trigonal Rb3Sb2Br9 [P-3m1] by DFT (PBE) → mass per unit volume 3.69 g/cc, signed distance to the hull of all other phases (positive above) 16 meV per atom, E_coh 2.59 eV/atom